bare W(110), reaction HfCp2Cl2 → Hf(C5H5)2Cl* + Cl* (HfCp2Cl2 = dichlorobis(cyclopentadienyl)hafnium) at a full inhibitor layer of aniline (bound by aniline → C6H6N* + ½ H2; 2.7 per nm²), 1.48 nm² cell by rev-vdW-DF2//r²SCAN+rVV10 (remark: not checked against measurements) => ΔE$_{rxn}$ (separated reactants → adsorbed products) -0.68 eV